First-principles data

Within RPBE//rev-vdW-DF2, the elementary step NH₃* → NH₂* + H* on Mo(110) precovered with 1.7 cyclopentadienyl groups per nm² (A = 1.75 nm²) (remark: not checked against measurements) is found to have a reaction energy E_rxn, non-interacting separate adsorbates of -0.68 eV.

the elementary step *Al(acac) → *Al + *acac over Rh(211) (acac: acetylacetonate) was studied in rev-vdW-DF2 (remark: this method puts whole depositions too far uphill), where its reaction energy E_rxn, non-interacting separate adsorbates equals 0.81 eV.

The etch step (*N)2(*NH)Si(NH2) + HF(g) + HF(g) → (*N)(*NH)SiF(NH2) + *NH + HF(g) (HF breaking the Si-N back bond (to *N), with a second HF as the proton's relay) on amorphous Si₃N₄ slab bearing 4.3 NH₂ and 4.3 NH per square nanometer of surface (four-coordinate Si site, Si-N = 1.71/1.71/1.81/1.85 Å in the initial state, 1.81 Å bond dissociates, 1.16 nm² periodic cell) was studied in HSE06-D3(BJ)//r2SCAN+rVV10 (remark: not checked against measurements; its edge-sharing tetrahedra may be unusually reactive; one patch of a glass that a learned potential made; one site of one small amorphous model; the surface is metastable, as it has a lower form), where its net energy change from isolated reactants to isolated products equals -1.19 eV and its reaction energy from separated reactants to adsorbed products equals -1.72 eV.

The reaction Hf(NEtMe)4 → Hf(NEtMe)3* + NEtMe* (Hf(NEtMe)4 = tetrakis(ethylmethylamido)hafnium) at a full inhibitor layer of (dimethylamino)trimethylsilane (bound by SiMe3(NMe2) → SiC5H14N* + ½ H2; 1.9 per nm²) on clean Ru(0001) surface (supercell area of 1.57 nm²) was studied in optB88-vdW//r2SCAN+rVV10 (remark: not checked against measurements; the inhibitors move aside, over an unknown barrier), where its adsorbed-product state energy with respect to the isolated reactants equals 0.86 eV.

the reaction AlCpCl2* → AlCpCl* + Cl* on Al-terminated RuAl(100) was studied in optB88-vdW//rev-vdW-DF2 (remark: this method puts whole depositions too far uphill), where its reaction energy E_rxn, non-interacting separate adsorbates equals 0.44 eV.

the reaction TiBr4* + AlH2* → AlH2Br* + TiBr3* on Al-terminated Al3Ti(110) was studied in rev-vdW-DF2 (remark: this method puts whole depositions too far uphill; the program warned about an electronic state), where its reaction energy E_rxn, non-interacting separate adsorbates equals -0.06 eV.

AlH(CH₃)₂* dissociation into AlH(CH₃)* and CH₃* on the Al/Sc-terminated Al₃Sc(111) surface was studied in RPBE//rev-vdW-DF2 (remark: this method puts whole depositions too far uphill), where its reaction energy E_rxn, non-interacting separate adsorbates equals -0.15 eV.

The reaction Cl* + H* → HCl(g) (recombinative desorption) at the two atoms of the upper terrace's last dimer (Si-Cl and Si-H) on 2×1-reconstructed Si(001) with rebonded SB steps and no spectator adsorbates (surface supercell of 4.73 nm²) was studied in HSE06-D3(BJ)//r2SCAN+rVV10 (remark: not checked against measurements; other bonds change too; the steps were kept buckled, though a level form with spins is lower in some methods), where its reaction energy to the separated products equals 2.78 eV.

The reaction [C2H5O]* + HfCp(NMe2)3 → NMe2* + [C2H5O]Hf(C5H5)(NMe2)2 (HfCp(NMe2)3 = (cyclopentadienyl)tris(dimethylamido)hafnium) at a full inhibitor layer of ethanol (bound by EtOH + OH* → C2H5O* + H2O; 5.9 per nm²), less one molecule per cell, on non-crystalline HfO₂ with 6.7 surface OH groups per square nanometer (supercell area of 1.19 nm²) was studied in HSE06-D3(BJ)//r2SCAN+rVV10 (remark: not checked against measurements; in the adsorbed product the ligand only bridges to the surface; one patch of a glass that a learned potential made), where its adsorbed-product state energy with respect to the isolated reactants equals 1.56 eV.

Within rev-vdW-DF2, the dissociation of adsorbed CH₃CH(CH₃)N into adsorbed CH₃C(CH₃)N and H on Ni(111) (remark: not checked against measurements) is found to have a reaction energy E_rxn, non-interacting separate adsorbates of -0.07 eV.

Si₂* -> 2 Si* on Al-terminated Al₃Ta(110) was studied in RPBE//rev-vdW-DF2 (remark: not checked against measurements), where its reaction energy E_rxn, non-interacting separate adsorbates equals 0.65 eV.

The etch step (*O)3Si(CH3) + HF(g) + NH3(g) → (*O)2SiF(CH3) + *OH + NH3(g) (HF breaking the Si-O back bond, with NH3 as the proton's relay) on SiO₂ (amorphous, Si-CH₃ coverage 4.1 nm⁻²) (surface Si with pre-reaction bonds to O of 1.61, 1.64 and 1.66 Å and to C of 1.84 Å, of which the 1.66 Å one breaks, lateral cell area 1.45 nm²) was studied in HSE06-D3(BJ)//r2SCAN+rVV10 with a ωB97M-V cluster correction (remark: not checked against measurements; may include the release of crowding strain; one patch of a glass that a learned potential made; one site of one small amorphous model), where its net energy change from isolated reactants to isolated products equals -1.56 eV and its reaction energy from separated reactants to adsorbed products equals -2.25 eV.